{"formula": "Al2GaInO6", "sg": "No. 15", "xc": "r²SCAN, averaged at 300 K, over all directions", "mean hole mass [mₑ]": 2.35}
{"formula": "Bi4TeS5", "sg": "Cm", "xc": "HSE06", "computed band gap [eV]": 1.02}
{"formula": "NbTi2O5(001) surface", "sg": "No. 12", "xc": "r2SCAN", "work function [eV]": 4.10}
{"formula": "Ge3SbTe6", "sg": "No. 11", "xc": "r²SCAN+rVV10", "net magnetic moment [μB per atom]": 0.00}
{"formula": "V15InCa16O48", "sg": "No. 2", "xc": "r²SCAN+U", "density [g/cm³]": 4.36, "energy above competing phases [meV/atom]": 13}
{"formula": "β-V2N", "case": "dilute Y dopant", "xc": "r2SCAN", "heat of solution of Y on V's site [eV]": 1.78, "heat of solution of Y on V's site at saturation [eV]": 3.02, "change of volume by one atom of Y on V's site [Å³]": 11.4, "binding energy of Y on V's site with a vacancy [eV]": 0.55}
{"formula": "AlInAg2Te4(102) surface", "sg": "No. 82", "xc": "r²SCAN+rVV10", "surface energy [J/m²]": 0.45}
{"formula": "BaGa4", "sg": "I4/mmm", "xc": "r²SCAN+rVV10", "formation energy [eV per atom]": -0.53}
{"formula": "TiSBr", "sg": "Pmmn", "case": "(012) surface", "xc": "r²SCAN+rVV10", "surface energy [J/m²]": 0.31}
{"formula": "Cu3BaSb2", "sg": "No. 12", "xc": "r²SCAN+rVV10", "elongation of the equilibrium shape": 1.08, "flatness of the equilibrium shape": 1.15, "share of the equilibrium shape on its main form of face [%]": 15, "mean surface energy of the equilibrium shape [J/m²]": 0.778, "formation energy of a 5 nm particle [eV per atom]": -0.282, "sphericity of the equilibrium shape": 0.95}
{"formula": "Bi2SiO5", "sg": "Cmc21", "xc": "r²SCAN+rVV10", "flatness of the equilibrium shape": 1.046, "mean surface energy of the equilibrium shape [J/m²]": 1.01}
{"formula": "UZr2N3", "sg": "Pnma", "xc": "r2SCAN", "density [g/cm³]": 9.94, "energy above competing phases [meV/atom]": 43, "cohesive energy [eV/atom]": 7.00, "states at Fermi level [per eV per atom]": 0.42}
{"formula": "Ru2ZrY(110) surface", "sg": "No. 123", "xc": "PBEsol", "surface energy [J/m²]": 2.01}
{"formula": "InPbLiO4", "sg": "No. 95", "xc": "HSE06", "computed least direct gap [eV]": 2.79}
{"formula": "ScMg2", "sg": "Cmcm", "case": "(010) surface", "xc": "r2SCAN", "surface energy [J/m²]": 0.95}
{"formula": "ZnSiF6", "sg": "No. 148", "xc": "r²SCAN+rVV10, averaged at 300 K", "mean hole mass [mₑ]": 4.49}
{"formula": "CdSO4", "sg": "No. 63", "xc": "HSE06", "computed least direct gap [eV]": 5.33, "computed band gap with spin-orbit coupling [eV]": 4.99, "density [g/cm³]": 4.29, "energy above competing phases [meV/atom]": -79, "experiment": "CdSO4 (Pmn21): density = 4.691 g/cm³ (given as specific gravity)"}
{"formula": "L11 CuNi", "xc": "r²SCAN+rVV10", "remark": "the magnetic order is undecided", "largest atomic moment [μB]": 0.45, "magnetisation [T]": 0.00, "size of the spin polarisation at Fermi level [%]": 0.00, "lead of parallel spins over the best other order [meV per magnetic atom]": -3}
{"formula": "CaPr2Te4", "sg": "P2/m", "xc": "r²SCAN+rVV10", "shear modulus [GPa]": 22, "Young's modulus [GPa]": 55}
{"formula": "Y2Co2Cu", "sg": "Immm", "xc": "r2SCAN", "largest atomic moment [μB]": 1.46, "magnetisation [T]": 0.00, "size of the spin polarisation at Fermi level [%]": 0.00, "lead of parallel spins over the best other order [meV per magnetic atom]": -14}
{"formula": "LiSb3O8(101) surface", "sg": "No. 14", "xc": "r2SCAN", "surface energy [J/m²]": 1.49}
{"formula": "AlPd2Ca2", "sg": "No. 15", "case": "element: Pd, temperature: 1000, vacancies: 2", "xc": "PET-MAD, by classical dynamics", "remark": "an upper limit", "log10 of Pd's tracer diffusion coefficient (or its upper limit) at 1000 K with 2% of its sites empty, in dynamics under a universal potential [cm²/s]": -8.39}
{"formula": "Y16TaMo15O48", "sg": "P-1", "case": "(112) surface", "xc": "r²SCAN+U", "surface energy [J/m²]": 1.46}
{"formula": "YNi27Si26", "sg": "Pm-3m", "case": "(110) surface, no spin", "xc": "r2SCAN", "remark": "perhaps lowered by a distortion", "surface energy [J/m²]": 0.48}
{"formula": "Nb3Sb2Te5", "sg": "No. 221", "xc": "r²SCANh", "net magnetic moment [μB per atom]": 0.00}
{"formula": "Ti3CaSr2O9", "sg": "No. 123", "xc": "a fit to the RPA's screening (on r²SCAN's bands)", "inverse range of the screening [Å⁻¹]": 1.42}
{"formula": "pyrochlore Ti2Y2O7", "xc": "PBEsol", "net magnetic moment [μB per atom]": 0.00}
{"formula": "1T-SnSe2", "xc": "r²SCAN+rVV10", "shear modulus [GPa]": 20, "Young's modulus [GPa]": 49}
{"formula": "V6Fe4Mg3O24", "sg": "No. 2", "xc": "r2SCAN", "net magnetic moment [μB per atom]": 0.00}
{"formula": "InPb3Bi", "sg": "P21/m", "xc": "r²SCAN+rVV10", "bulk modulus [GPa]": 43}
{"formula": "AgCdAsO4", "sg": "Pnma", "xc": "r2SCAN", "formation energy [eV per atom]": -1.17}
{"formula": "Ti4TaN4", "sg": "I4/m", "case": "(001) surface", "xc": "RPA, on RPBE's structures", "adsorption energy of CO in the RPA [eV]": -2.42}